DFT-PBEsol gives Pt1 Rh1 (R-3m) an electronic DOS in a window of about ±0.2 eV centered on the Fermi energy of 1.662 states/eV per atom and an average Fermi velocity of 4.324 10⁵ m/s.

DFT-PBE predicts that a (100)-oriented In1 Li3 surface (I4/mmm) (6.3 Å film) has a WF of 3.31 eV.